Computed values

compound; space group; case; theory; computed energy gap [eV]
Ti5C4; I4/m; on the lattice of Ti5N4; TM; 0.00
As4SSc4Zn; #160; uniaxial strain ∥ [11-20]: -1.5%; HSE06 hybrid DFT; 1.88
Sc3BiSe2; Immm; on the lattice of Sc3BiTe2; r2SCAN meta-GGA; 0.00
Ti-Ni-Au compound TiNi2Au; #123; -; HSE06 hybrid DFT; 0.00
Ga2ClBr5; Pm; -; r²SCANh; 4.61
rhodium palladium arsenide RhPdAs; #129; uniaxial strain ∥ [100]: +1.6%; HSE06 hybrid DFT; 0.00
thallium gold selenide TlAuSe; #63; -; HSEsol; 0.95
barium niobium oxide Ba2Nb5O9; #123; -; PBEsol+DMFT; 0.00
Cs2SnO2; P-1; -; HSE06 hybrid DFT; 2.31
TlGaSTe; P3m1; +3% biaxial strain in the (0001) plane, other dimensions held; rev-vdW-DF2; 0.00
yttrium bismuth selenide Y4Bi2Se9; #2; cell parameters taken from Bi2Sb4Se9; evGW0@PBEsol; 2.44
CrBr2; C2/m; -; r²SCAN+rVV10; 1.04